Computed values

gas-phase reaction [GaCl2(NMe2)]2 → 2 GaCl2(NMe2) | ωB97M-V//PBE0-D3(BJ) (remark: not checked against measurements) | Δ<sub>diss</sub>H(298 K): 238.8 kJ/mol | reaction free energy at 298 K and 1 bar: 173 kJ/mol | reaction free energy at 500 K and 1 bar: 129 kJ/mol | reaction free energy at 700 K and 1 bar: 86 kJ/mol